PBEsol predicts that LaBi2 [Pnma] has a heat of formation of -0.8 eV per atom.
r²SCAN predicts that Cd2HgMnS4 [R3m] (remark: not the ground state) has a heat of formation of -0.7 eV per atom.
r²SCAN gives NbPd2 [I4/mmm] a heat of formation of -0.4 eV per atom.
r²SCAN gives TaAgAl [P4/nmm] a heat of formation of -0.1 eV per atom.